Calculated properties

crystal  case  method  remark  mean ICOHP of the intact back bonds to Pd before the modification (surface Pd bonded to 1 Br of the added atoms) [eV]  mean ICOHP of the intact back bonds to Pd after the modification (surface Pd bonded to 1 Br of the added atoms) [eV]
initially bare Pd(111), after adsorbing 1.3 Br per nm²  0.79 nm² cell  r2SCAN+rVV10  from a provisional projection; its electronic state is in doubt; r2SCAN+rVV10's magnetism here may be an artefact  -0.91  -0.84